First-principles data

| Crystal | Space group | System | Functional | Remark | Result |
|---|---|---|---|---|---|
| bixbyite Sc2O3 | - | interstitial Ti (Ti_i) | DFT-r2SCAN | the spin is unsure; a lower state may be missing | μ_Ti in the PAW sphere at defect charge state q = +3 0.72 μ_B; μ_Ti in the PAW sphere at defect charge state q = +2 1.32 μ_B; μ_Ti in the PAW sphere at defect charge state q = -1 0.49 μ_B |
| cubic La2O3 | Ia-3 | interstitial Ti (Ti_i) | DFT-r2SCAN | the spin is unsure; a lower state may be missing | μ_Ti in the PAW sphere at defect charge state q = +2 1.38 μ_B; μ_Ti in the PAW sphere at defect charge state q = +1 1.91 μ_B; μ_Ti in the PAW sphere at defect charge state q = 0 1.89 μ_B |